Simulation summary

Al₄Ni₅Zr in No. 123, neutral vacant nickel site (site 2 of 3), 40-atom supercell by DFT (PBEsol) -> DOS within ~0.4 eV of E_F 0.579 states/eV per atom
ordered In₀.₇₅Ga₀.₂₅Bi in No. 215, gallium-site tin, 1/4 substitution by HSE06 hybrid DFT -> DOS within ~0.4 eV of E_F 0.375 states/eV per atom
NbIr7 in Fm-3m, Ru substituting for Ir (next to 12 Ir), 1 in 28 by DFT (PBEsol) -> DOS within ~0.4 eV of E_F 0.736 states/eV per atom
Al₃Au₂IrZrHf₂ in No. 38, neutral hafnium-on-aluminum antisite defect (site 2 of 2), 36-atom supercell by r2SCAN meta-GGA -> DOS within ~0.4 eV of E_F 0.450 states/eV per atom
NbZr₄C₅ in No. 139 by DFT-LDA -> DOS within ~0.4 eV of E_F 0.231 states/eV per atom
antiperovskite AlTi₃C, titanium-site niobium, 1/24 substitution by HSE06 hybrid DFT -> DOS within ~0.4 eV of E_F 0.457 states/eV per atom
La₂CaSi₂ in No. 127, silicon-site germanium, 1/12 substitution by r2SCAN+SOC -> DOS within ~0.4 eV of E_F 0.441 states/eV per atom
Cs₂Cd₂AsBi in No. 99, neutral vacant arsenic site, 24-atom supercell by DFT (PBEsol) -> DOS within ~0.4 eV of E_F 0.174 states/eV per atom
AuLi₂Ge in No. 216, neutral lithium-on-gold antisite defect, 32-atom supercell by r2SCAN+rVV10 -> DOS within ~0.4 eV of E_F 0.247 states/eV per atom
CoV₃ in No. 223, cobalt-site palladium, 1/8 substitution by HSE06 hybrid DFT (remark: doubtful: the average over energy may be far from the value at the Fermi level itself, and can even change the other way) -> DOS within ~0.4 eV of E_F 0.620 states/eV per atom
Ir4Ni5 in I4/mmm by DFT (PBEsol) -> DOS within ~0.4 eV of E_F 1.456 states/eV per atom
AlZn₂PdPt₂Ti₃ in No. 38, titanium-site manganese (site 1 of 2), dopant: Mn, 16.7% by HISS (remark: doubtful: the cells may be in different spin or electronic states, so their differences needn't come from the stated change) -> DOS within ~0.4 eV of E_F 0.308 states/eV per atom